Calculated properties

At the PET-OMAD-S+D3(BJ) (machine-learned potential) level, a neutral vacant Ga site (Va(Ga)) (site 1 of 2) in AlGa2Sb3 (P3m1) (24-atom supercell, elemental reference states) shows a formation energy of 2.08 eV.

At the SCAN level, a neutral C-on-Ge antisite in Si4GeC3 (P-43m) (32-atom cell, from the pure elements) (remark: doubtful: it includes the strain energy of another functional's geometry) shows a formation energy of -3.10 eV.

According to rev-vdW-DF2, a neutral vacant Se site (Va(Se)) (next to 3 W) in MoWSe2Te2 (P3m1) (24-atom supercell, elemental reference states) has a formation energy of 3.39 eV.

According to PBE+D3(BJ), neutral antisite B on the Al sublattice (B(Al)) in AlBNP (P-6m2) (48-atom supercell, elemental reference states) has a formation energy of 1.22 eV.

According to LAK, a neutral vacant Ta site (Va(Ta)) (site 3 of 4) in NbTa5N6 (P-6) (36-atom supercell, elemental reference states) (remark: doubtful: it includes the strain energy of another functional's geometry) has a formation energy of 3.37 eV.

According to PBE, a neutral vacant Si site (Va(Si)) (site 4 of 5) in Si5C (C2/m) (in the carbon-rich limit, using a cell of 24 atoms) has a formation energy of 2.25 eV.

According to PBE, a neutral interstitial Li atom (Li(i)) in calcite-type gallium orthoborate (R-3c) (40-atom supercell, elemental reference states) has a formation energy of 1.68 eV.

According to SevenNet-0+D3(BJ) (machine-learned potential), a neutral vacant O site (Va(O)) (site 1 of 7) in Zn4Mg3O7 (R3m) (42-atom supercell, elemental reference states) has a formation energy of 4.99 eV.